Simulation summary

Task: estimate the r²SCAN result for TiTaFeRu in P4mm.
Answer: interband ε2 (3 eV) 24 and interband ε2 (5 eV) 16

Q: What does r²SCAN give for ThCr2Si2-type LaPd2As2?
A: The states at the Fermi level per eV per atom of its element (La 5d) is 0.31, the states at the Fermi level per eV per atom of its element (La 4f) is 0.097, the states at the Fermi level per eV per atom of its element (Pd 4d) is 0.22, the states at the Fermi level per eV per atom of its element (As 4s) is 0.031 and the states at the Fermi level per eV per atom of its element (As 4p) is 0.25.